DD-RSH-CAM gives AlPSnS (space group P3m1, no. 156) a computed bandgap energy of 1.74 eV. HSE06 predicts that Hf$_{5}$S$_{4}$ (space group I4/m, no. 87) has a computed bandgap energy of 0.00 eV. HSE06 gives BaCdZnBi$_{2}$ (space group Cmc2$_{1}$, no. 36) a computed bandgap energy of 0.00 eV. HSE12 gives Rb$_{2}$PbTe$_{2}$ (space group Ibam, no. 72) a computed bandgap energy of 2.08 eV.